Simulation summary

Task: estimate the RPBE ΔSCF on r²SCAN+rVV10 geometries result for an N atom (bonded to 2 C and Si, and to W of the surface; one of 3 alike) of intact adsorbed SiH(NMe2)3 on clean W(110) surface (areal coverage of 0.88 per square nanometer) (remark: its lab check passed, but had no case like this; at best metastable, as a reacted form is lower).
Answer: binding energy of the N 1s photoemission line (zero at the Fermi level, calibrated using one measured line) 399.29 eV